First-principles data

Crystal, Case, Theory, Remark, Final-state (screening) contribution to the O 1s binding energy shift from the substrate line [eV]
"(0001)-oriented wurtzite-phase ZnO, surface-hydroxylated to 5.6 bridging OH groups/nm²", "O atom (in C9H21O3Ti; bonded to C and Ti, and to Zn of the surface) of the adsorbed product of the step O-H* + Ti(OiPr)4 → O-Ti(OiPr)3* + iPrOH, coverage = 0.92/nm2", r2SCAN ΔSCF on r2SCAN+rVV10 geometries, "its lab check passed, but had no case like this; the slab has an unscreened polarization field; the product may have lower forms", 0.74